Simulation summary

| compound | symmetry | functional | result |
|---|---|---|---|
| K3AuCl6 | P21/c | r2SCAN+rVV10 | nearest neighbours (Au–Cl) 2.31 Å; nearest neighbours (K–Cl) 3.07 Å |
| Au5Ag4Cu | No. 123 | DFT-r2SCAN | plasma frequency 8.26 eV; rms Fermi velocity 12.9 ×10⁵ m/s; resistivity times mean free path 9.54 ×10⁻¹⁶ Ω m²; lowest plasma frequency 7.63 eV; highest plasma frequency 8.56 eV; resistivity times mean free path along best axis 8.70 ×10⁻¹⁶ Ω m² |